## BN on Ir(111)
rev-vdW-DF2 results
shortest B-Ir distance (adsorbate B, surface Ir): 2.06 angstrom
shortest N-Ir distance (adsorbate N, surface Ir): 2.12 angstrom
d_B–N of the adsorbed species: 1.43 angstrom